Simulation summary

When Co3NiSc2 (space group R-3m) is calculated with DFT (r2SCAN), the local magnetic moment on Sc is -0.33 Bohr magnetons and the local magnetic moment on Co is 1.56 Bohr magnetons.
We ran DFT (r2SCAN) on O6RhRuSr (space group P312) and found that its B/G is 2.53, its longitudinal elastic wave velocity (v_l) is 5.44 km/s, its v_t is 2.77 km/s, its average sound speed v_avg is 3.10 km/s, its θ_D is 386 K and its κ_min is 1.1 W m⁻¹ K⁻¹.
We ran DFT (r2SCAN) on 6H-perovskite Ba3O9Os2Zn and found that its net magnetization is 0.00 Bohr magnetons per atom.
We ran DFT (r2SCAN) on Y3Fe2Sn4 (space group P-1) and found that its maximum sphere-projected spin moment is 2.72 Bohr magnetons.